Computed values

[r²SCAN+rVV10] cubic FeRh(110)/cubic MgAl₂O₄(110) interface (remark: this method failed a lab check: work of separation): work per unit area to separate the interface into two free surfaces = 1.49 J/m2
[r²SCAN+rVV10] cubic LaMg₂(111)/tetragonal CuMnAs(110) interface: work per unit area to separate the interface into two free surfaces = 2.10 J/m2, d_min (film–substrate) = 2.58 Å, contact potential difference = -1.02 eV
[r²SCAN+rVV10] orthorhombic YCuS₂(001)/monoclinic PbTi₃O₇(101) interface: work per unit area to separate the interface into two free surfaces = 0.77 J/m2, d_min (film–substrate) = 2.06 Å, potential step due to the interface dipole = 1.19 eV
[r²SCAN+rVV10] antifluorite Mg₂Si(110)/monoclinic ZrS₃(001) interface: work per unit area to separate the interface into two free surfaces = 0.91 J/m2, d_min (film–substrate) = 2.33 Å, potential step due to the interface dipole = -1.34 eV
[r²SCAN+rVV10] cubic Rb₂TeCl₆(100)/tetragonal SrO₂(001) interface: work per unit area to separate the interface into two free surfaces = 0.19 J/m2, d_min (film–substrate) = 3.10 Å, potential step due to the interface dipole = -0.32 eV
[r²SCAN+rVV10] rhombohedral Al₂O₃(0001)/cubic CuBr(111)A interface: work per unit area to separate the interface into two free surfaces = 0.76 J/m2, d_min (film–substrate) = 2.07 Å, potential step due to the interface dipole = 0.29 eV
[r²SCAN+rVV10] orthorhombic Ge₂ON₂(110)/cubic AlP(110) interface: work per unit area to separate the interface into two free surfaces = 1.50 J/m2, d_min (film–substrate) = 1.74 Å, potential step due to the interface dipole = -0.06 eV
[r²SCAN+rVV10] bilayer of WSe₂ (remark: this method failed a lab check: work of separation): energy per unit area required to separate the layers = 0.354 J/m2
[r²SCAN+rVV10] pyrite-type PtAs₂(100)/cubic GaSb(100) interface: work per unit area to separate the interface into two free surfaces = 1.32 J/m2, d_min (film–substrate) = 2.51 Å, potential step due to the interface dipole = 1.02 eV
[r²SCAN+rVV10] orthorhombic RuAs₂(010)/cubic BAs(110) interface: work per unit area to separate the interface into two free surfaces = 1.20 J/m2, d_min (film–substrate) = 2.07 Å, potential step due to the interface dipole = -0.05 eV
[r²SCAN+rVV10] rhombohedral Ni₃Se₂(101̄1)/half-Heusler LiZnP(110) interface (remark: this method failed a lab check: work of separation): work per unit area to separate the interface into two free surfaces = 0.75 J/m2
[r²SCAN+rVV10] tetragonal Ba₃SiO₅(110)/hexagonal ZnO(112̄0) interface: work per unit area to separate the interface into two free surfaces = 1.57 J/m2, d_min (film–substrate) = 1.91 Å, potential step due to the interface dipole = -2.08 eV
[r²SCAN+rVV10] cubic CoSi₂(110)/CsCl-type NdZn(110) interface: work per unit area to separate the interface into two free surfaces = 3.52 J/m2, d_min (film–substrate) = 2.55 Å, contact potential difference = 1.66 eV
[r²SCAN+rVV10] P-3m1 La2O3(0001) on R-3m Tl2O(0001): work per unit area to separate the interface into two free surfaces = 0.41 J/m2, d_min (film–substrate) = 3.06 Å, potential step due to the interface dipole = -0.24 eV
[r²SCAN+rVV10] monoclinic Pd₇Se₂(001)/tetragonal AgAlSe₂(101) interface (remark: this method failed a lab check: work of separation): work per unit area to separate the interface into two free surfaces = 1.36 J/m2
[r²SCAN+rVV10] I4/mcm V5Si3(101) on Fm-3m K2Pt(111) (remark: this method failed a lab check: work of separation): work per unit area to separate the interface into two free surfaces = 2.00 J/m2
[r²SCAN+rVV10] cubic ScAs(100)/hexagonal Nb₅N₆(0001) interface: work per unit area to separate the interface into two free surfaces = 1.67 J/m2, d_min (film–substrate) = 2.67 Å, contact potential difference = 0.88 eV
[r²SCAN+rVV10] rhombohedral NaYS₂(0001)/rhombohedral CrGeTe₃(0001) interface: work per unit area to separate the interface into two free surfaces = 0.30 J/m2, d_min (film–substrate) = 3.26 Å, potential step due to the interface dipole = -1.15 eV
[r²SCAN+rVV10] tetragonal TaO₂(100)/cubic Mg₂Sn(111) interface (remark: this method failed a lab check: work of separation): work per unit area to separate the interface into two free surfaces = 0.95 J/m2
[r²SCAN+rVV10] orthorhombic PbZrO₃(011)/orthorhombic BeSiN₂(100) interface: work per unit area to separate the interface into two free surfaces = 2.05 J/m2, d_min (film–substrate) = 1.64 Å, potential step due to the interface dipole = -0.95 eV
[r²SCAN+rVV10] Fm-3m VN(100) on P-3m1 MgI2(0001) (remark: this method failed a lab check: work of separation): work per unit area to separate the interface into two free surfaces = 0.32 J/m2
[r²SCAN+rVV10] cubic CdS(110)/cubic Ag₃PO₄(110) interface: work per unit area to separate the interface into two free surfaces = 0.92 J/m2, d_min (film–substrate) = 2.19 Å, potential step due to the interface dipole = -0.09 eV
[r²SCAN+rVV10] δ-NbN(100)/cubic HfPdSn(100) interface (remark: this method failed a lab check: work of separation): work per unit area to separate the interface into two free surfaces = 1.78 J/m2
[r²SCAN+rVV10] cubic Co₂MnGa(110)/perovskite YScO₃(001) interface (remark: this method failed a lab check: work of separation): work per unit area to separate the interface into two free surfaces = 1.85 J/m2